First-principles data

* Ta2Ge (210) surface (space group Pnma), Ge-terminated, with Ta beneath: r²SCAN surface energy σ 2.09 J/m^2
* SnGe7Te8 (01-15) surface (space group R3m), terminated by 4 Te, with 4 Ge beneath, from the bulk band edges: r²SCAN+rVV10 ionization potential (IP) 4.47 eV
* NiPS (space group P213): r²SCAN NN P–S separation 2.13 Å, NN Ni–P separation 2.30 Å
* c-BN, pair made of S on the N site and S on the N site: r²SCAN binding energy E_b (S_{N}^{•} + S_{N}^{•} → (S_{N}–S_{N})^{••}, energy cost of separating the pair) -0.71 eV
* Y2IrAgC (space group P4/mmm), (100) surface, ending in YIrC over YAg: r²SCAN E_vac − E_F 3.34 eV
* AlGeP (space group P3m1), (10-11) surface, ending in Ge over Al and, on the other side, ending in Al over P: r²SCAN mean surface energy γ 1.35 J/m^2, mean direction-averaged surface stress (tensile positive) 0.5 N/m
* Ag2Ti2P2S11 (001) surface (space group Pnma), terminated by 2 S, with 2 Ag beneath: r²SCAN+rVV10 surface energy σ 0.25 J/m^2
* NaRhBr4 (space group C2/m): r²SCAN+rVV10 exfoliation energy normalised by in-plane area 16.2 meV/Å², E_exf per atom 72 meV/atom, single-layer ionization energy (IE) 6.33 eV, monolayer electron affinity 5.34 eV
* AgCuAl2Se4 (space group I-42m), N on the Se site, Δμ at the growth limit of lowest defect ΔH_f: r²SCAN with HSE06 band edges (remark: further charges may be stable) energy of formation for net charge 0 with the electron chemical potential at the VBM 2.27 eV, energy of formation for net charge -1 with the electron chemical potential at the VBM 2.76 eV
* BaMgSi (100) surface (space group P4/nmm), BaMgSi-terminated, with BaMgSi beneath: r²SCAN half the trace of the surface stress tensor (tensile positive) 0.3 N/m
* defect chalcopyrite ZnGa2Se4, antisite Ga on the Zn sublattice: DD-RSH-CAM (remark: further charges may be stable) charge-state transition level (+1/-1) referenced to the VBM 2.84 eV, charge-state transition level (+1/-1) under the CBM 0.15 eV
* K3Na(SO4)2 (space group P-3m1), (11-20) surface, ending in 2 O over K3NaS2O4: r²SCAN computed E_g(surface) 5.38 eV
* CuAu-I ordered InGaAs2 (space group P-4m2), Ga monovacancy, ordered alloy: HSE06 (remark: v_Ga can rearrange into a lower defect) net spin magnetic moment m_s at defect charge -2 1 μ_B, net spin magnetic moment m_s at defect charge -3 0 μ_B
* C8H8Cu2N8 (space group P21/c), (010) surface, ending in H over H, from the bulk band edges: r²SCAN+rVV10 CBM depth below vacuum 0.75 eV
* Tl3AsO4 (13-40) surface (space group P6_3), terminated by a half-occupied layer of Tl2O2, with 2 Tl, AsO3, a half-occupied layer of Tl2O2 and 2 Tl beneath: r²SCAN surface energy σ 0.17 J/m^2
* Ca3Al2As4 (space group C2/c), La on the Ca site, at (0.12, 0.37, 0.98), Wyckoff 8f: r²SCAN with HSE06 band edges (remark: further charges may be stable) number of unpaired electrons per defect of charge +1 0.00, number of unpaired electrons per defect of charge 0 1
* HgCdTe2 (space group P3m1), N on Te's site, site 1a at 0 0 0.37: HSE06 charge-state transition level (0/-1) referenced to the VBM 0.06 eV, charge-state transition level (0/-1) under the CBM 0.56 eV
* cubic pyrochlore Y2Ge2O7, N on the O site, at (0.42, 0.12, 0.12), Wyckoff 48f: r²SCAN with HSE06 band edges (remark: further charges may be stable) number of unpaired electrons per defect of charge +3 0.00, number of unpaired electrons per defect of charge 0 1, number of unpaired electrons per defect of charge -1 0.00
* Ge2SbTe4 (space group C2/m), (100) surface, ending in half a plane of Sb over 2 Te: r²SCAN+rVV10 outward displacement of the outermost Sb atoms relative to the slab centre -0.35 Å
* ZnNi9O10 (110) surface (space group P-1), Ni5O5-terminated, with ZnNi4O5 beneath, from the bulk band edges: r²SCAN+U ionization potential (IP) 5.16 eV
* Ba2LaSbO6 (space group R-3), Sb monovacancy: r²SCAN with HSE06 band edges (remark: further charges may be stable) charge-state transition level (+3/+2) referenced to the VBM 1.27 eV, charge-state transition level (+3/+2) under the CBM 4.58 eV, charge-state transition level (+2/+1) referenced to the VBM 1.61 eV, charge-state transition level (+2/+1) under the CBM 4.24 eV, charge-state transition level (+1/-1) referenced to the VBM 2.03 eV, charge-state transition level (+1/-1) under the CBM 3.82 eV
* CaCuSb (space group P63/mmc), V on Cu's site: r²SCAN with HSE06 band edges charge-state transition level (0/-1) referenced to the VBM 0.03 eV, charge-state transition level (0/-1) under the CBM 0.26 eV
* rhombohedral Ca3SiO5 (01-12) surface, O-terminated, with O and 2 O beneath and, on the other side, terminated by 3 O, with Ca beneath: r²SCAN mean surface energy γ 1.26 J/m^2, mean direction-averaged surface stress (tensile positive) 0.5 N/m
* Rb4B9S9 (1-10) surface (space group P-1), S-terminated, with Rb beneath, from the bulk band edges: r²SCAN CBM depth below vacuum 1.77 eV
* Sc6WO12 (space group R-3), neutral O monovacancy, at (0.02, 0.18, 0.88), Wyckoff 18f, μ_O at the O-rich limit: r²SCAN formation energy before relaxation 6.55 eV, variation of the total magnetic moment 0.0 μ_B
* MAX-phase V2GaC (10-11) surface, C-terminated, with Ga beneath: r²SCAN E_vac − E_F 4.73 eV
* Sr2Bi2O5 (space group Pnma), neutral O vacancy, site 4c at 0.26 0.25 0.63, O-rich: r²SCAN formation energy before relaxation 3.44 eV, variation of the total magnetic moment 0.0 μ_B
* DyNiGa2 (010) surface (space group Cmcm), Dy-terminated, with 2 Ga beneath: r²SCAN half the trace of the surface stress tensor (tensile positive) 0.5 N/m
* Ga2TeS2 (space group Cc), N on S's site, site 4a at 0.03 0.41 0.11: r²SCAN+rVV10 with HSE06 band edges (remark: further charges may be stable) number of unpaired electrons per defect of charge 0 1, number of unpaired electrons per defect of charge -1 0.00
* Ba3Si2As4 (space group C2/c), N on the As site, at (0.25, 0.2, 0.29), Wyckoff 8f: r²SCAN+rVV10 with HSE06 band edges number of unpaired electrons per defect of charge +1 1, number of unpaired electrons per defect of charge 0 0.00
* GeIrSe (space group P2_1), Br on the Se site, at (0.34, 0.26, 0.94), Wyckoff 2a: r²SCAN with HSE06 band edges full width at half maximum of the emission band at 300 K for hole capture at charge 0 0.24 eV
* WGe2 (space group I4/mmm), dilute As solute: r²SCAN (remark: it replaces Ge) E_sol at the solubility limit 0.45 eV, solute-induced volume change 1.1 Å³ per solute atom